Computed values

Task: estimate the LDA result for Sc2In3 (space group P4/m).
Answer: crystallographic density Dx 6.84 g/cm3 and DOS(EF) 0.75 per eV per atom

Q: What does r²SCAN+U give for Tl2Mn2O7 (thallium manganese oxide) (space group Fd-3m)?
A: The magnetic moment is 0.55 μ_B/atom.
Experiment gives it a saturation moment per atom of 0.498 μB (pyrochlore).

Task: estimate the HSE06 result for CsNaH2S2 (space group I4/m).
Answer: theoretical minimum direct energy gap 4.52 eV

Task: estimate the r²SCAN+rVV10, for the best-conducting or the mean polarisation result for Hf2SnC MAX phase (space group P6_3/mmc) (remark: above a zero of ε1 at 1.67 eV that is too damped to count).
Answer: Epl of the lowest plasmon mode (best-conducting or average polarization) 18.24 eV

Q: What does r²SCAN+rVV10, from the optical spectrum give for Zr2Rh intermetallic (space group I4/mcm)?
A: The free-carrier plasma frequency ωp is 3.67 eV.

Q: What does derived from G0W0@r²SCAN give for CaLa2GeCl4 (space group P-3m1)?
A: The quasi-particle gap from single-shot GW is 0.78 eV.

Task: estimate the r²SCAN+rVV10 result for Nb2SnSb3 (niobium tin antimonide) (space group Cm).
Answer: crystallographic density Dx 8.17 g/cm3, ΔE vs. competing phases 27 meV per atom, cohesion energy 4.50 eV/atom and DOS(EF) 0.40 per eV per atom

Task: estimate the r²SCAN+rVV10 result for Ni3In2Se2 (nickel indium selenide) (space group R-3m).
Answer: negative of the ratio of the real to the imaginary part of the permittivity at 633 nm 0.00

Q: What does linear response in PBEsol, with spin-orbit coupling give for LiBi (space group P4/mmm)?
A: The EPC constant λ calculated with SOC is 0.62.

Q: What does optB86b-vdW give for Ti4CCl4 (space group P-3m1)?
A: The crystallographic density Dx is 3.77 g/cm3, the ΔE vs. competing phases is 0 meV per atom and the DOS(EF) is 0.26 per eV per atom.

Task: estimate the Boltzmann transport at a constant relaxation time (r²SCAN's bands fitted to HSE06's, with spin-orbit coupling) result for Li4CaBi2 (space group R-3m).
Answer: n-type PF_max (600 K, τ = 10 fs) 38.9 μW/(cm K²), maximum n-type power factor along the best axis at 600 K (τ = 10 fs) 59.3 μW/(cm K²), p-type PF_max (600 K, τ = 10 fs) 11.7 μW/(cm K²), p-type PF_max (best axis, 600 K, τ = 10 fs) 12.3 μW/(cm K²), undoped Seebeck coefficient at 600 K -7 uV/K and conductivity effective mass at an electron concentration of 10²⁰ cm⁻³ and 600 K 0.37 m_e

Q: What does r²SCAN+rVV10 give for Rb2(IO3)(NO3) (space group Cm)?
A: The atomic volume is 17.0 A^3/atom.

Task: estimate the r2SCAN result for KTa2S4 (potassium tantalum sulfide) (space group Pmm2).
Answer: theoretical E_gap 0.00 eV

Q: What does r2SCAN give for Zr5Sb4 (zirconium antimonide) (space group P6_3/mcm)?
A: The crystallographic density Dx is 7.82 g/cm3, the ΔE vs. competing phases is 49 meV per atom, the cohesion energy is 5.07 eV/atom and the DOS(EF) is 0.70 per eV per atom.

Q: What does r2SCAN give for HfRuP (hafnium ruthenium phosphide) (space group Pnma)?
A: The atomic volume is 14.9 A^3/atom.

Task: estimate the r²SCAN+rVV10 result for Na3AlP2 (sodium aluminum phosphide) (space group Ibam).
Answer: magnetic moment 0.00 μ_B/atom